Computed values

Q: What does PBEsol give for orthorhombic ordered Cd<sub>0.5</sub>Zn<sub>0.5</sub>F<sub>2</sub> [Cmmm] (at 6 GPa)?
A: The lowest q = 0 optical phonon frequency ν<sub>opt</sub> (minus sign if imaginary) is -69.30 cm-1.

Q: What does PET-OMat-S (machine-learned potential) give for orthorhombic HfVW<sub>2</sub>Si<sub>4</sub> [Pmm2]?
A: The lowest q = 0 optical phonon frequency ν<sub>opt</sub> (minus sign if imaginary) is 63.31 cm-1.

Task: estimate the PBEsol result for cubic Ba<sub>2</sub>OsH<sub>6</sub> [Fm-3m].
Answer: lowest q = 0 optical phonon frequency ν<sub>opt</sub> (minus sign if imaginary) 100.2 cm-1 and average high-frequency dielectric constant 4.610

Q: What does PBE give for AlB2-type vanadium diboride [P6/mmm] (-1% biaxial strain in the (0001) plane)?
A: The lowest q = 0 optical phonon frequency ν<sub>opt</sub> (minus sign if imaginary) is 477.5 cm-1.

Q: What does r²SCAN+D3(BJ) give for hexagonal MoSeTe [P-6m2]?
A: The lowest q = 0 optical phonon frequency ν<sub>opt</sub> (minus sign if imaginary) is 25.30 cm-1.

Q: What does PET-OMat-S (machine-learned potential) give for orthorhombic magnesium silicon nitride [Pna2<sub>1</sub>] (+2.4% uniaxial strain along [010], other dimensions held)?
A: The lowest q = 0 optical phonon frequency ν<sub>opt</sub> (minus sign if imaginary) is 216.9 cm-1.

Task: estimate the PBE result for tetragonal lanthanum niobate (LaNbO<sub>4</sub>) [P-4m2] (on the lattice of LuNbO4).
Answer: lowest q = 0 optical phonon frequency ν<sub>opt</sub> (minus sign if imaginary) -222.6 cm-1

Task: estimate the r2SCAN result for cristobalite-type boron phosphate.
Answer: lowest q = 0 optical phonon frequency ν<sub>opt</sub> (minus sign if imaginary) 238.3 cm-1